Calculated properties

formula & space group & case & theory & remark & average electron effective mass [m_0] \\
\hline
CaBi$_{2}$O$_{6}$ & Pmn2$_{1}$ & - & mBJ & - & 0.95 \\
ScInGaAlS$_{6}$ & R3 & - & PBE & doubtful & 0.82 \\
CdZn5S3Se3 & Cm & - & LDA & - & 0.12 \\
BaSrTa$_{2}$N$_{2}$O$_{4}$ & I$\bar{4}$2m & - & PBEsol & - & 0.36 \\
CsCl-type cesium bromide & Pm$\bar{3}$m & - & PBE & - & 0.30 \\
MoSTe & - & atomically thin sheet & PBEsol & - & 0.64 \\
CaBe$_{2}$CS & P3m1 & - & GLLB-SC & - & 0.58 \\
SrZrO$_{2}$ & R3m & - & PBEsol & doubtful: the gap is so narrow that the bands may be inverted & 1.10 \\